crystal	space group	theory	remark	result
ordered In$_{0.25}$Ga$_{0.25}$Al$_{0.5}$N	Pm, no. 6	DFT-PBEsol	-	volume 11.8 Å³ per atom
CuNi4GaSe8	F-43m	MACE-MPA-0 (machine-learned potential)	without LO-TO splitting	top optical phonon 235 cm⁻¹